Simulation summary

Calculations on YSc2InP in #123 with mBEEF yield an electronic density of states near the Fermi level (within about 0.2 eV) of 0.456 states/eV per atom.

Calculations on Zr5WZn2 in #139 (-1% biaxial strain in the (110) plane) with r²SCAN yield an electronic density of states near the Fermi level (within about 0.2 eV) of 1.059 states/eV per atom, a ΔE vs. the undeformed cell of -0.015 meV per atom and a mean in-plane normal stress in the tension-positive convention of -0.131 GPa.

With MS-B86bl, we obtain for InGa2 in #139 (remark: doubtful: the k-mesh, or the interpolation on it, may be too coarse) an electronic density of states near the Fermi level (within about 0.2 eV) of 0.366 states/eV per atom and an avg. Fermi velocity vF of 12.07 10⁵ m/s.

With r²SCAN, we obtain for SrAlGe in #187 an electronic density of states near the Fermi level (within about 0.2 eV) of 0.389 states/eV per atom and an avg. Fermi velocity vF of 6.173 10⁵ m/s.

With SOGGA11, we obtain for Mn5ZnGa4 in #123 (+0.8% biaxial strain in the (001) plane) an electronic density of states near the Fermi level (within about 0.2 eV) of 0.555 states/eV per atom, a spin polarisation in the vicinity of the Fermi level of -26.69 % and a maximum local spin moment of 2.419 μB.

With PBEsol, we obtain for MnHg3S2Te2 in #166 an electronic density of states near the Fermi level (within about 0.2 eV) of 0.484 states/eV per atom, a spin polarisation in the vicinity of the Fermi level of 25.62 % and a maximum local spin moment of 4.153 μB.

With LAK, we obtain for Cd6Si2NF in #225 an electronic density of states near the Fermi level (within about 0.2 eV) of 0.277 states/eV per atom.

With PBEsol, we obtain for MgV4Co5 in P4/mmm (remark: doubtful) an electronic density of states near the Fermi level (within about 0.2 eV) of 0.998 states/eV per atom and a maximum local spin moment of 1.221 μB.

Calculations on Pt7Pd in Fm-3m (+2.25% biaxial strain in the (001) plane) with WC yield an electronic density of states near the Fermi level (within about 0.2 eV) of 1.923 states/eV per atom.

With vdW-DF-C09, we obtain for Sr2Pt3LiSb4 in #115 an electronic density of states near the Fermi level (within about 0.2 eV) of 0.362 states/eV per atom.

With PBEsol+SOC, we obtain for FeNiLi2 in #99 an electronic density of states near the Fermi level (within about 0.2 eV) of 0.883 states/eV per atom, a maximum local spin moment of 2.393 μB and a largest orbital moment magnitude on any atom of 0.075 μB.

Calculations on HfCuZn in #189 with WC yield an electronic density of states near the Fermi level (within about 0.2 eV) of 0.668 states/eV per atom.

With LDA, we obtain for Hf4ZrRh in P4/mmm (+0.5% uniaxial strain along [001]) an electronic density of states near the Fermi level (within about 0.2 eV) of 1.039 states/eV per atom.

Calculations on Y2NiCd in #11 (on the lattice of Y2NiZn) with r²SCAN yield an electronic density of states near the Fermi level (within about 0.2 eV) of 0.791 states/eV per atom.

With BLYP, we obtain for TaAg in #129 (on the lattice of TaPd) an electronic density of states near the Fermi level (within about 0.2 eV) of 0.796 states/eV per atom and an avg. Fermi velocity vF of 4.244 10⁵ m/s.

Calculations on PbZn2SnSe4 in Pmmm (on the lattice of PbZn2SnS4) with MVS yield an electronic density of states near the Fermi level (within about 0.2 eV) of 0.179 states/eV per atom.